clean copper (111) surface, RuO4 adsorbed on a full inhibitor layer of (dimethylamino)dimethyl(octyl)silane (bound by SiMe2(nOct)(NMe2) → SiC12H28N* + ½ H2; 1.3 per nm²), less one molecule per cell,, 1.48 nm² cell, gas at 10 Pa by transition-state theory on optB88-vdW//r2SCAN+rVV10 (remark: not checked against measurements; with estimated vibrations) -> common logarithm of the fraction of sites occupied by the intact molecule at equilibrium at 250 °C, disregarding reactions 0.0